DFT results

Al₃FeMn₂ (space group P4/mmm) by PBEsol -> near-Fermi-level density of states (DOS, window half-width ≈ 0.2 eV) 0.731 states/eV per atom, spin polarization near the Fermi level -44.57 %, shear modulus (VRH average) 96.97 GPa, E_VRH 243.4 GPa, elastic stiffness constant C11 280.2 GPa, elastic stiffness constant C12 95.07 GPa
ordered Sn₀.₅Ge₀.₅ (space group R3̄m), at 1 GPa by HSE06 -> near-Fermi-level density of states (DOS, window half-width ≈ 0.2 eV) 0.103 states/eV per atom
CNb₂P₂ (space group C2/m) by LDA -> near-Fermi-level density of states (DOS, window half-width ≈ 0.2 eV) 0.312 states/eV per atom
SeSnTe (space group P3̄m1) by HSE06 -> near-Fermi-level density of states (DOS, window half-width ≈ 0.2 eV) 0.388 states/eV per atom